hexagonal GeMn₃ (space group P6₃/mmc), Co at the Ge position (CoGe), 1-in-6 replacement; r2SCAN meta-GGA; lattice constant a 5.264 Å; lattice constant c 4.270 Å; mean distance from the doped site to its 12 nearest neighbours 2.607 Å; change in volume per atom -8.815 %
Ca₃Ga₃PtSn₂ (space group P31m); HSE06 hybrid DFT; density of states within about 0.4 eV of the Fermi level 0.287 states/eV per atom
GaInS₂ (space group P2₁/m), (0 1 0) face, film thickness 7.3 Å; r2SCAN meta-GGA; electron affinity 3.38 eV
CuIn₇La₂ (space group P4mm), neutral In vacancy (VIn) (site 3 of 5), 30-atom supercell; r2SCAN meta-GGA; mean outward shift of the defect site's first shell of neighbours -0.367 Å; largest shift of a host atom 0.543 Å